Calculated properties

Ge3Bi2Se6 (space group R3m), at 1.5 GPa | r2SCAN+rVV10 | density of states within about 0.4 eV of the Fermi energy: 0.180 states/eV per atom
CuNiAl₁₂ (space group R3̄, #148) | DFT (PBEsol) | density of states within about 0.4 eV of the Fermi energy: 0.398 states/eV per atom
Fe₃MnNi₁₂ (space group P4/mmm, #123) | r2SCAN+rVV10 | density of states within about 0.4 eV of the Fermi energy: 0.549 states/eV per atom | degree of spin polarisation around E_F: -45.56 % | maximum atom-resolved spin moment: 3.633 μB
Ni₉Al₂Si (space group P4/mmm, #123), at 1.5 GPa | DFT (PBEsol) | density of states within about 0.4 eV of the Fermi energy: 0.968 states/eV per atom